Computed values

Crystal	System	Method	Remark	Hf 4f7/2 relative binding energy (substrate line set to zero) [eV]	Initial-state component of the Hf 4f7/2 binding energy shift with respect to the substrate line [eV]	Final-state (screening) contribution to the Hf 4f7/2 binding energy shift from the substrate line [eV]
bare monoclinic HfO2(001)	surface Hf atom (bonded to 6 O; 0.8 Å below the adsorbate-free surface's top heavy atom) beside intact adsorbed CO, coverage 0.95 per nm²	r2SCAN ΔSCF on r2SCAN+rVV10 geometries	its lab check passed, but had no case like this; the surface is metastable, as it has a lower form; a bond of the surface opens; less sure for a transition metal in a compound	0.17	0.01	0.16